According to HISS, the Os_Hf defect in baddeleyite-type hafnium(IV) oxide (net magnetization 2 μB (q = +2), 3 μB (q = +1)) (remark: a lower electronic state was found; such values missed their lab check) has a reorganisation energy λ for q = +2, starting at the q = +1 equilibrium geometry of 1.49 eV, a Huang-Rhys parameter for charge state +2, from the relaxed geometry of charge state +1 of 39, an effective phonon energy at charge +2, +2/+1 configuration coordinate of 34 meV, a reorganisation energy λ for q = +1, starting at the q = +2 equilibrium geometry of 1.90 eV, a Huang-Rhys parameter for charge state +1, from the relaxed geometry of charge state +2 of 73 and an effective phonon energy at charge +1, +2/+1 configuration coordinate of 23 meV.
According to r²SCAN, cobalt disilicide (Fm3̄m, no. 225) (fluorite lattice, pulled along [221], free to deform laterally and in shear) has a bond length d of the most stretched Si–Si pair at a tensile strain of 0% of 2.656 Å, a bond length d of the most stretched Si–Si pair at a tensile strain of 1% of 2.676 Å, a bond length d of the most stretched Si–Si pair at a tensile strain of 2.5% of 2.707 Å, a bond length d of the most stretched Si–Si pair at a tensile strain of 5% of 2.767 Å, a bond length d of the most stretched Si–Si pair at a tensile strain of 7.5% of 2.842 Å and a bond length d of the most stretched Si–Si pair at a tensile strain of 8.8% of 2.883 Å.
At the r2SCAN+rVV10 level, a free-standing (110) film of 4 cation layers cut from α-PbO2-type (Pbcn) SnO2 (indexed on a 4.7 × 5.7 × 5.2 Å cell, bare) (remark: this method missed its lab check) shows a cation interlayer relaxation Δd_1,2 vs. bulk (counted from the surface inward, top and bottom averaged) of -0.6 % and a cation interlayer relaxation Δd_2,3 vs. bulk (counted from the surface inward, top and bottom averaged) of -0.6 %.
At the HSE06 level, Mn on Si's site in diamond cubic Si (Fd-3m) (charge -1, spin 2, about Cs symmetry, nucleus: Si with 3 Si at 2.33 to 2.36 Å and 1 Mn at 2.47 Å, 2.47 Å from the atom with the most spin) (remark: may be spin-contaminated; the isotropic part lacks core polarization) shows a ²⁹Si A-tensor principal component of least magnitude of 37.1 MHz, a ²⁹Si hyperfine parameter A_2 (principal values ordered by magnitude) of 37.4 MHz and a largest-magnitude principal component of A(²⁹Si) of 58.8 MHz.